N atom adsorbed on Mo(110) at a B precoverage of 23.2 nm⁻², A = 1.12 nm²; RPBE//rev-vdW-DF2 (remark: the same calculation in rev-vdW-DF2 missed its lab check on clean surfaces); formation energy (reference species: NH3(g), H2(g)) 0.08 eV; E_ads − E_ads(clean surface), positive if weaker 0.67 eV